Computed values

Q: What does DFT (LDA) give for GeSc<sub>4</sub>Te<sub>7</sub> (#164)?
A: The mean electron mass is 0.60 electron masses.

Q: What does GLLB-SC give for BGaN<sub>2</sub> (#189)?
A: The mean electron mass is 0.51 electron masses.

Task: estimate the DFT-r2SCAN result for BaO<sub>6</sub>PbSn<sub>2</sub> (#123).
Answer: mean electron mass 0.25 electron masses

Q: What does LAK give for MgZnSe2 (Cm) (+1.6% biaxial strain in the (100) plane)?
A: The mean electron mass is 0.19 electron masses.

Q: What does DFT-PBEsol give for CdTa<sub>2</sub>O<sub>6</sub> (cadmium metatantalate) (#12)?
A: The mean electron mass is 0.89 electron masses.

Task: estimate the DFT-PBEsol result for SnGe2TiO8 (Cmm2).
Answer: mean electron mass 0.95 electron masses

Q: What does DFT (LDA) give for Ag<sub>2</sub>AlGaSe<sub>4</sub> (#82)?
A: The mean electron mass is 0.08 electron masses.

Task: estimate the mBJ result for BaHfO<sub>9</sub>Si<sub>3</sub> (#188) ((0001) biaxial strain, ε = +1.6%) (remark: doubtful).
Answer: mean electron mass 2.45 electron masses